Calculated properties

| Compound | Space group | System | Functional | Remark | Computed band gap [eV] | experiment |
|---|---|---|---|---|---|---|
| ordered Zr<sub>0.5</sub>Ti<sub>0.5</sub>N | C2/m | uniaxial strain ∥ [100]: -3% | DFT-r2SCAN | - | 0.00 | - |
| cobalt disilicide (CoSi<sub>2</sub>) | C2/m | - | revTPSS | - | 0.00 | - |
| 3R-tungsten disulphide | - | uniaxial strain ∥ [1-100]: +1.5% | SG4 | - | 1.10 | unstrained WS2 (3R, R3m): optical gap = 2.07 eV |
| Mg<sub>4</sub>Hg<sub>3</sub>CdS<sub>2</sub>Se<sub>6</sub> | Cm | uniaxial strain ∥ [010]: +2% | DFT-HSE06 | - | 1.14 | - |
| C<sub>8</sub>H<sub>26</sub>Al<sub>2</sub>N<sub>4</sub> | P-1 | - | evGW0@r2SCAN | - | 6.41 | - |
| ErRbS<sub>2</sub> | R-3m | uniaxial [1-100] strain of +2%, laterally clamped | DFT-HSE06 | doubtful: the k-points may have missed a band edge, or a crossing of bands | 3.35 | - |
| W2Pb2S5Se3 | P3m1 | at 1 GPa | DFT-HSE06 | - | 0.00 | - |
| Hf<sub>4</sub>C<sub>2</sub>AsSe | P-6m2 | (0001) plane strained biaxially by -1.5% | DFT-PBEsol | - | 0.00 | - |
| C<sub>15</sub>H<sub>10</sub>O<sub>2</sub> | P-1 | at p = 3 GPa | GW (G0W0 from PBEsol) | - | 3.02 | - |
| PdCs<sub>2</sub>Se<sub>2</sub> | Immm | - | DFT-PBEsol | - | 0.81 | - |
| V3Cr4 | R-3 | - | SG4 | - | 0.00 | - |
| AuZnNi<sub>8</sub>Sc<sub>2</sub> | P-4m2 | - | DFT-PBEsol | - | 0.00 | - |